crystal, symmetry, functional, remark, vt (polycrystal) [km/s], ΘD (elastic) [K]
Ag6SnSb, P-6m2, PBEsol, -, 1.578, 201.0
Pd2CoNiSb8, P-1, MACE-MPA-0 (machine-learned potential), -, 2.017, 240.4
LaPtNi3Pd, Imma, PBEsol, -, 2.481, 332.1
Cr2Co2Ni3Pt, Fmmm, r2SCAN, doubtful, 2.628, 382.8
LaNi3PtGa6, Amm2, SevenNet-0 (machine-learned potential), -, 1.673, 223.8
Sr2FeRuO6, Fm-3m, HSE06, -, 4.099, 592.2
Ag4Cd2SiGeS8, Pm, PET-OMAD-S+D3(BJ) (machine-learned potential), -, 1.747, 212.8
Zr3TiTa4Ge4, Amm2, PET-OMat-S (machine-learned potential), -, 2.408, 304.2